We ran r2SCAN+rVV10 on Sr2BiScO6 [#14] and found that its computed band gap is 2.7 eV.